## hydroxylated monoclinic HfO2(-111), with 2.3 terminal OH and 2.3 bridging OH per nm², reaction O-H* + Ru(tmm)(CO)3 → O-Ru(CO)3(tmm·H)* (Ru(tmm)(CO)3 = tricarbonyl(trimethylenemethane)ruthenium), 1.31 nm² cell, gas at 10 Pa
transition-state theory on HSE06-D3(BJ)//r2SCAN+rVV10 results
remark: r2SCAN+rVV10 missed its lab check on sticking probabilities; a lower path may exist; the adsorbed and transition states count from slightly different forms of the surface; the reference surface relaxed to a lower form; the surface rearranged as it relaxed; with estimated vibrations
log10 of the rate constant from the adsorbed state in s⁻¹ at 250 °C: -1.1